At the HISS level, N on Si's site near the interface of nitrided SiO2 on Si(001) (7.6 Å into the Si from interface 1) (remark: one site in one model; the same calculation in HSE06 missed its lab check) shows an E<sub>t</sub> − E<sub>v</sub> (+1/0), Si of 0.45 eV and an E<sub>t</sub> − E<sub>v</sub> (0/-1), Si of 1.22 eV. At the TASK level, an O vacancy near the interface of HfO<sub>2</sub>/SiO<sub>2</sub> on Si(001) (2.8 Å into the amorphous HfO2 from interface 3, the second interface of SiO2 with HfO2, at a site bonded to 4 Hf) (remark: one site in one model; a metastable level in HSE06; the defect moves or rebonds away from this site; a nearby site is lower; a lower state of another sort isn't counted; a lower structure may be missing; the same calculation in HSE06 missed its lab check) shows an E<sub>t</sub> − E<sub>v</sub> (+2/+1), Si of 0.89 eV. According to HISS, a Si vacancy near the interface of Si3N4 on Si(111) (3.7 Å into the Si from interface 1, at a site bonded to 4 Si) (remark: one site in one model; one charge is only metastable; the defect moves or rebonds away from this site; the same calculation in HSE06 missed its lab check) has an E<sub>t</sub> − E<sub>v</sub> (+2/0), Si of -0.13 eV, an E<sub>t</sub> − E<sub>v</sub> (+1/0), Si of -0.56 eV and an E<sub>t</sub> − E<sub>v</sub> (-1/-2), Si of 1.75 eV. At the TASK level, C on Si's site with added H near the interface of Si4O5N2 on Si(001) (3.5 Å into the Si from interface 1) (remark: one site in one model; one charge is only metastable; the same calculation in HSE06 missed its lab check) shows an E<sub>t</sub> − E<sub>v</sub> (+1/0), Si of -0.02 eV.